Computed values

At the DFT (r2SCAN) level, the As–vacancy pair moving on the Si sublattice in fluorite-type nickel disilicide (path: the lowest for long-range travel) (remark: not checked against measurements) shows a lowest principal value of the saddle's elastic dipole less the ground state's orientation average (positive if it expands the crystal) of 1.1 eV, a middle principal value of the saddle's elastic dipole less the ground state's orientation average (positive if it expands the crystal) of 2.7 eV and a highest principal value of the saddle's elastic dipole less the ground state's orientation average (positive if it expands the crystal) of 5.5 eV.

At the harmonic transition-state theory on RPBE//rev-vdW-DF2 level, cyclo[CCHCHCHCHCH](ads) + O(ads) → cyclo[CCCHCHCHCH](ads) + OH(ads) on Ru(10-15) shows a log10 of the forward rate constant in s⁻¹ (200 °C, per site at unit coverages) of -3.4, a log10 of the forward rate constant in s⁻¹ (300 °C, per site at unit coverages) of -0.5, a log10 of the forward rate constant in s⁻¹ (400 °C, per site at unit coverages) of 1.5 and a log10 of the backward rate constant in s⁻¹ (300 °C, per site at unit coverages) of 2.5.

According to DFT (r2SCAN), a Ga atom (neighbours O at 1.89, 1.93, 1.96, 1.96 and 2.00 Å; nearest metal Ga at 2.89 Å; 5.22 Å from the defect) at an O vacancy holding two H (charge +1; as one H on metal and a hydroxyl; the missing O was bonded to 3 Ga; nearest metals Ga at 2.0 Å, Ga at 2.2 Å, Ga at 2.6 Å, Ga at 2.7 Å and Ga at 2.9 Å) in amorphous Ga2O3 (remark: a learned potential made the glass; this form is never the stable one in HSE06) has a net s spin on the atom (in its PAW sphere) of 0.004 electrons, a net p spin on the atom (in its PAW sphere) of 0.004 electrons and a net d spin on the atom (in its PAW sphere) of 0.002 electrons.

At the RPBE//rev-vdW-DF2 level, the reaction Rh(MeCp)* → Rh(cyclo[C(CH2)CHCHCHCH])* + H* on Rh(111) (remark: this method puts whole depositions too far uphill) shows a reaction energy (each species adsorbed separately) of 0.61 eV.

According to HISS + transition-state theory with r2SCAN prefactors, interstitial H in amorphous InGaZnO4 (cooled at 3 K/ps) (168-atom sample no. 7) (remark: a learned potential made the glass; the activation energy is too high, to judge by measurements) has an activation energy of the defect's diffusivity (charge +1, 100 to 400 °C) of 1.01 eV and a log10 of the diffusivity's Arrhenius prefactor in cm²/s (charge +1, 100 to 400 °C) of -1.8.

At the RPBE//rev-vdW-DF2 level, H transfer to the surface, AlH$_3$(N(CH$_3$)$_3$)* → AlH$_2$(N(CH$_3$)$_3$)* + H*, on W(110) (remark: this method puts whole depositions too far uphill) shows a reaction energy (each species adsorbed separately) of -0.15 eV.

According to r2SCAN with spin–orbit coupling + Boltzmann transport with a constant mean free path, N$_5$Ta$_4$ in I4/m, tetragonal (r2SCAN structure) (remark: the same calculation in r2SCAN missed its lab check; so anisotropic that a polycrystal's value can lie far from the mean) has an ordinary weak-field Hall coefficient at 295 K (negative if electron-like) (field along a) of -2.39 ×10⁻¹⁰ m³/C, an ordinary weak-field Hall coefficient at 295 K (negative if electron-like) (field along c) of -14.0 ×10⁻¹⁰ m³/C and an ordinary weak-field Hall coefficient at 295 K (negative if electron-like) (averaged over directions) of -6.25 ×10⁻¹⁰ m³/C.

According to DD-r2SCAN, La incorporated on the Zr sublattice in HfZrO$_4$ (HZO) in Pc, monoclinic (an ordered alloy, in its lowest form at each charge) (remark: not checked against measurements) has a relaxation volume (charge -1, Fermi level at the valence band top) of 13.8 Å³, a relaxation volume (charge -1, Fermi level at the conduction band bottom) of 11.6 Å³, a slope of the formation energy with tensile biaxial strain in the (001) plane (charge -1, Fermi level at the valence band top) of -265 meV/% and a slope of the formation energy with tensile strain under uniaxial stress along [100] (charge -1, Fermi level at the valence band top) of -49 meV/%.

At the optB88-vdW on rev-vdW-DF2 geometries level, an ordered monolayer of the phosphonic acid C12H11O3P (R-PO(OH)2 → RPO3H* + ½ H2, R = biphenyl-4-yl) on bare Mo(110) (4.09 molecules per nm², 2 per cell) (remark: this kind of calculation missed its lab check; such changes were mostly too negative; noisy by about 0.05 eV) shows a change in work function on coating of -2.40 eV.

According to r2SCAN-D4//ωB97X-D3(BJ), the gas-phase dissociative ionization e⁻ + TeH(NEtMe) → Te(NEtMe) + H⁺ + 2 e⁻ (remark: not checked against measurements) has a thermochemical threshold energy at 0 K of 16.01 eV.

According to r2SCAN+rVV10, a freestanding ZrO$_2$ membrane with (101) faces and 8 cation layers, derived from the polar oIII polymorph (Pca2_1) (polar axis c, with 1 × (O replaced by NH) on each face per 37 Å² cell) (remark: not checked against measurements; it may have no barrier to the lower form; only metastable) has a mean cation Bader charge in cation layer 1 (counted from the polarization's positive face) of 2.56 e, a mean cation Bader charge in cation layer 2 (counted from the polarization's positive face) of 2.64 e, a mean cation Bader charge in cation layer 3 (counted from the polarization's positive face) of 2.68 e, a mean cation Bader charge in cation layer 4 (counted from the polarization's positive face) of 2.68 e, a mean cation Bader charge in cation layer 5 (counted from the polarization's positive face) of 2.68 e and a mean cation Bader charge in cation layer 6 (counted from the polarization's positive face) of 2.69 e.

At the RPBE level, Mo_Si-V_Si pair in Mo$_3$Si (trimolybdenum silicide) in Pm-3n, cubic (remark: not checked against measurements) shows a binding energy (positive if they attract) (Si vacancy and Mo on Si's site) of 0.00 eV.

At the r2SCAN with half a core hole level, an O atom (of a hydroxyl; neighbours Ga at 1.88 Å (which has 4 O), Zn at 2.05 Å (5 O), Zn at 2.24 Å (5 O); H at 1.010 Å; 1.01 Å from the defect) at interstitial H (charge +1; as a hydroxyl; nearest metals Zn at 2.3 Å, Ga at 2.4 Å, Ga at 2.7 Å, Zn at 2.8 Å and Zn at 3.2 Å) in In-Ga-Zn oxide (amorphous, 1:1:4 metal atomic ratio) (1 eV broadening, energy scale calibrated to ZnO's measured peak) (remark: such values missed their lab check; a learned potential made the glass; includes a lasting rearrangement of the glass) shows an onset of the O K-edge absorption (where the cross-section reaches 0.25 Mb) of 534.04 eV, a centroid of the O K-edge absorption (over 528 to 548 eV) of 540.49 eV, a peak energy of the O K-edge absorption (1st of 2 peaks) of 538.1 eV and a peak energy of the O K-edge absorption (2nd of 2 peaks) of 541.0 eV.

According to HSE06 ΔSCF on r2SCAN geometries, an O atom (neighbours In at 2.13 Å (which has 6 O), In at 2.15 Å (6 O), In at 2.16 Å (6 O), Zn at 2.28 Å (3 O); 3.62 Å from the defect) at an O vacancy (charge 0; the missing O was bonded to 1 In and 3 Zn; nearest metals Zn at 1.7 Å, Zn at 1.9 Å, In at 2.2 Å, Zn at 2.4 Å and Zn at 3.1 Å) in amorphous In-Zn oxide (In:Zn = 1:3) (remark: not checked against measurements; a learned potential made the glass; it may ionize in a larger cell) has a core-level O 1s binding-energy shift (relative to its element's mean in the defect-free film) of -0.38 eV.

At the DD-r2SCAN level, Os incorporated on the Hf sublattice in baddeleyite-type hafnium oxide (net spin 1 μB at charge -3 and 0 μB at charge -4, in a metastable form at charge -3) (remark: one charge is never the lowest (negative U); such values missed their lab check) shows an emission width at 0 K (electron capture at charge -3) of 0.50 eV.

At the DFT (r2SCAN) level, the Ge–C complex (Ge$_{Si}$–C$_{i}$) in diamond cubic silicon (charge +1, Cs symmetry, atom: the defect's C, with 3 Si as neighbours) shows an on-site force constant (stiffest axis, with all other atoms held) of 27.4 eV/Å², an on-site force constant (middle axis, with all other atoms held) of 25.4 eV/Å² and an on-site force constant (softest axis, with all other atoms held) of 3.82 eV/Å².